| Compound | Symmetry | System | Functional | Calculated min. direct gap [eV] |
|---|---|---|---|---|
| Hg2MgTe3 | I-4m2, no. 119 | (100)-oriented surface, slab thickness = 4.6 Å | DFT (PBEsol) | 1.478 |